First-principles data

Task: estimate the TPSS result for ZnPbTe₂ (space group P4̄m2) (remark: doubtful: the cell and its end members may not have kept one structure).
Answer: enthalpy of mixing ΔH_mix from the F4̄3m end members ZnTe and PbTe 67.88 meV atom⁻¹